carborundum (SiC) (space group #216), titanium on the silicon sublattice at the Si-core 90° Shockley partial dislocation, Burgers vector 1/6⟨112⟩, line along ⟨110⟩, glide plane (111), core structure: glide set, with the double-period reconstruction, one defect per 12.3 Å of line | dielectric-dependent r2SCAN hybrid on r2SCAN geometries (remark: the same calculation in r2SCAN missed its lab check in Si) | segregation energy to the dislocation for charge state 0, sign chosen so that positive means attraction 0.85 eV
initially bare Ag(111), after adsorbing 4.6 S per nm², reaction S(g) → S(surface), 0.86 nm² cell | RPBE//r2SCAN+rVV10 (remark: r2SCAN+rVV10 missed its lab check; a rebuilt layer, which a real surface needn't reach) | coverage-averaged reaction energy, 0 → this coverage -3.09 eV
elemental tantalum (Ta) (space group #229), Ta-vacancy-assisted migration of Ta-site Nb, path: the lowest for long-range travel | DFT-PBEsol | barrier height for migration 0.72 eV
aqueous-phase rupture of the Hf–N linkage in HfF3-NHHf(OH)3, a molecular model of surface-oxidised hafnium nitride, by water alone, hydrolysis in pure water, 3 additional explicit water molecules | LC-ωPBE-D3(BJ)/SMD//B3LYP-D4 (remark: this method missed its lab check; the change with temperature is unreliable; the metal has fewer neighbors than in many solids, so may react far more easily than its film; the metal may hold too few waters; ωB97M-V's barriers on metals are below measured ones; forms with a further bridge, which can be much lower, were left out) | log10 of the reaction rate per bond in 1/s from the Eyring equation for pure water at 80 °C 3.4 | log10 of the reaction rate per bond in 1/s from the Eyring equation for pure water at 160 °C 5.4
the reaction Si2H6* → SiH3SiH2* + H* on Si-terminated CoSi2(111) precovered with 3.4 acac per nm², 1.49 nm² cell, acac: acetylacetonate | r2SCAN+rVV10//rev-vdW-DF2 (remark: the same calculation in rev-vdW-DF2 missed its lab check on clean surfaces' barriers; the layer has a lower arrangement that the search missed; the surface itself rearranges; the layer rearranges into a higher form than its reference, and a lower one may exist; the top lies below the separated reactants or products) | energy barrier for the surface reaction from the adsorbed initial state -0.14 eV | energy of the activated complex relative to the reactant in the gas phase -0.40 eV
m-hafnium(IV) oxide, point defect W_i, M_tot = 1 μ_B at q = +5, M_tot = 0 μ_B at q = +4 | DFT-r2SCAN (remark: the spin is unsure; an unsure charge correction) | generalised configuration coordinate offset ΔQ between the +5 and +4 charge states 1.86 amu^½ Å | maximum ionic displacement between the +5 and +4 charge states 0.09 angstrom
zinc monosulfide (ZnS) (space group #216), phosphorus on the sulfur sublattice at the S-core 30° Shockley partial dislocation, Burgers vector 1/6⟨112⟩, line along ⟨110⟩, glide plane (111), core structure: glide set, unreconstructed, one defect per 15.2 Å of line | HSE06 on r2SCAN geometries (remark: not checked against measurements) | most stable charge state at the dislocation core with the Fermi level at mid-gap 1 e | ground-state charge of the defect in bulk material away from the dislocation, EF at the middle of the band gap -1 e | charge transition level ε(+1/0) in the bulk, relative to the VBM 0.04 eV | charge transition level ε(0/-1) in the bulk, relative to the VBM 0.80 eV
3/4-ML F-covered GaN(0001) (ML = one F per top Ga), ligand transfer F* + Hhfac → hfac* + HF, which hands hfac to a top Ga atom (originally bonded to 3 N and 3 F), surface area of 1.40 nm² per cell | HSE06-D3(BJ)//r2SCAN+rVV10 (remark: r2SCAN+rVV10 missed its lab check on barriers; a higher saddle may lie on the way; the polar slab has an unscreened field) | apparent activation barrier relative to the separated reactants -1.48 eV
entrance-channel complex of the protolysis TaBr5(g) + (CH3)3CNH2(g) → Ta((CH3)3CNH)Br4(g) + HBr(g), in the singlet electronic state | PW6B95-D3(BJ)//ωB97X-D3(BJ) (remark: not checked against measurements) | relative enthalpy at 298 K (vs. separated reactants) -120.8 kJ/mol
third transition state in the aqueous oxidation of the Si-H bond of SiH2(OH)-H by peracetic acid, 3 further explicit waters, etchant at 1 mol/L, multistep oxidation; at this point: H-O forms, Si-H breaks, O-O breaks and 3 H transfers | ωB97M-V/SMD//B3LYP-D4 | Wiberg bond order between the central Si and the leaving H 0.59 | IAO net charge q(Si) of the central atom 1.10 e | charge of the departing H atom in the intrinsic atomic orbital basis -0.16 e
gaseous CoMe(CO)2, name: dicarbonyl(methyl)cobalt | binary-encounter-Bethe (BEB) theory on G0W0 levels//ωB97X-D3(BJ) (remark: not checked against measurements) | Maxwellian-averaged ionization rate coefficient at an electron temperature of 2 eV 4.6e-16 m³/s | Maxwellian-averaged ionization rate coefficient at an electron temperature of 3 eV 3e-15 m³/s | Maxwellian-averaged ionization rate coefficient at an electron temperature of 5 eV 1.7e-14 m³/s | Maxwellian-averaged ionization rate coefficient at an electron temperature of 10 eV 8.6e-14 m³/s
Si-site N complexed with H in the vicinity of the Si(001)–HfO2 interface, 1.8 Å inside the Si from interface 1, where its top (001) surface meets HfO2 | DFT-r2SCAN (remark: one site in one model; shallow levels aren't counted; includes a wider rearrangement of the stack; its depth differs with its charge) | q for all EF within the Si band gap 0.00 e
gaseous SbH(NEtMe)2, name: bis(ethylmethylamido)hydridoantimony | binary-encounter-Bethe (BEB) theory on Hartree-Fock orbitals with an ωB97M-V threshold (remark: not checked against measurements) | total cross section for ionization by electron impact at 50 eV 24.0 Å² | total cross section for ionization by electron impact at 70 eV 25.3 Å² | total cross section for ionization by electron impact at 100 eV 24.5 Å² | total cross section for ionization by electron impact at 200 eV 19.3 Å² | total cross section for ionization by electron impact at 500 eV 11.2 Å² | total cross section for ionization by electron impact at 1000 eV 6.76 Å²
hexagonal SiC (4H, P6₃mc) containing 3.8×10²⁰ Al atoms/cm³ in place of 0.781% of the C atoms, periodically repeated neutral dopants, k site coordinated by 4 Si, r2SCAN lattice constants of the pristine host, site symmetry 3m, no SOC | DFT-r2SCAN (remark: not checked against measurements; another form is close in energy, and other methods may prefer it) | doping-induced energy shift of the lowest sublevel of the split minority-spin conduction band minimum -0.001 eV | spectral weight of the lowest component of the split conduction band minimum in the minority-spin channel 63 % | minority-spin CB edge shift (doped − undoped), second-lowest split level 0.041 eV | spectral weight of the second-lowest CBM-derived level (minority spin) 28 %
β-Si3N4(10-10) slab capped with 4.5 NH2/nm² and 4.5 NH/nm², etch step (*N)SiF3 + HCl(g) → *NH + SiClF3(g) (HCl breaking the last Si-N back bond; once the site has reacted with 2 HF; the site also has a dative bond to *NH2), simulation cell of 1.32 nm² | RPBE//r2SCAN+rVV10 (remark: not checked against measurements) | energy of reaction for infinitely separated reactants and products -0.58 eV
reaction Mo((CH3)3CN)2(N(CH3)2)2(g) + 8/3 SiH3Cl(g) → MoSi2(s) + 2/3 SiCl4(g) + 2 CH3C(CH2)CH3(g) + 2 CH3NCH2(g) + 6 H2(g) + N2(g) | ωB97M(2) with measured sublimation enthalpies and rev-vdW-DF2's formation energy of the solid (remark: the same calculation in ωB97M-V missed its lab check) | ΔH_rxn(298 K) 0.70 eV
oxygen vacancy with incorporated fluorine near the interface between amorphous SiO2 and the amorphous InGaZnO4 beneath it, distance from interface 1 into the amorphous InGaZnO4: 6.4 Å | DFT-HSE06 (remark: one site in one model; a nearby site is lower; a lower state of another sort isn't counted; a lower structure may be missing; not checked against measurements) | energy to release F to an interstitial site 5.1 Å into amorphous InGaZnO4, Fermi level at the VBM of amorphous InGaZnO4 2.18 eV | Eb (positive if bound) vs. interstitial F 5.1 Å into amorphous InGaZnO4, EF at mid-gap of amorphous InGaZnO4 2.18 eV
MoSSe (S-Mo-Se upward) atop MoSSe (Se-Mo-S upward) in the stacking halfway from AbA BcB to AbA CaC, compressed along the stacking direction at 8 GPa, stacking written bottom first, anions in caps | r2SCAN+rVV10 (remark: not checked against measurements) | ΔE (ΔH under pressure) vs. AbA BcB stacking 57.64 meV per unit cell | interlayer gap Δz between the interfacial atomic planes 2.645 angstrom
the reaction SiCl3N(C(CH3)(NCH3))(CH3)* → SiCl2N(C(CH3)(NCH3))(CH3)* + Cl* on Ni/Si-terminated NiSi(010) (axes b < a < c) | RPBE//rev-vdW-DF2 (remark: a lower, chelated state may have been missed; may include a sideways shift of the top layer, which this method favours; the saddle is mainly another motion than the bond's breaking) | energy barrier for the surface reaction from the adsorbed initial state 0.94 eV
reaction H2* + Br* → HBr* + H* on Al-terminated D023-ZrAl3(110) | harmonic transition-state theory on RPBE//rev-vdW-DF2 (remark: the saddle has no imaginary mode on a rigid slab) | log10 of the site-normalized forward rate constant in s⁻¹ at unit coverages, 200 °C -6.4 | log10 of the site-normalized forward rate constant in s⁻¹ at unit coverages, 300 °C -3.6 | log10 of the site-normalized forward rate constant in s⁻¹ at unit coverages, 400 °C -1.7 | log₁₀(k_−1/s⁻¹), reverse step, per site with θ = 1 for each reacting adsorbate, T = 300 °C 11.0
clean (100) surface of MnO, reaction Mn* + NbF5(g) → [1 Nb in Mn's place, with 3 F adsorbed]* + MnF2(g) at a top Mn atom (originally bonded to 5 O), surface area of 1.35 nm² per cell | rev-vdW-DF2//r2SCAN+rVV10 (remark: not checked against measurements) | ΔE_conv -0.41 eV
aluminium nitride (AlN), (Zr_Al–Zr_Al) defect complex, charge -1, spin 1/2, about Cs symmetry, nucleus: Zr with 5 N at 2.11 to 2.62 Å, part of the defect and with the most spin | DD-PBE0 on HSE06 geometries | Voronoi atomic spin population ρ 0.351 electrons
the reaction Ru(chd)(CO)3* → Ru(cyclo[CH2CHCHCHCHCH])(CO)3* + H* on Ru(10-15) precovered with 5.9 CO per nm², 1.69 nm² cell, chd: 1,3-cyclohexadiene | RPBE//rev-vdW-DF2 (remark: the barrier may be far too high, as the path may not begin at the reactant's lowest pose; the clean surface was searched harder than the layer; it binds differently on the clean surface; the clean surface's cell may differ in width) | coverage-induced shift of the transition-state energy from its clean-surface value, both relative to the gas phase 1.94 eV
the reaction Ir(C2H4)2(acac)* → Ir(CH3C(O)CC(CH3)O)(C2H4)2* + H* on Ir(211) precovered with 2.2 B per nm², 1.82 nm² cell, acac: acetylacetonate | harmonic transition-state theory on optB88-vdW//rev-vdW-DF2 (remark: the same calculation in rev-vdW-DF2 missed its lab check on clean surfaces' barriers; may be too fast, as any rise to the separated fragments isn't counted) | log10 of the reactive sticking coefficient at 300 °C 0.0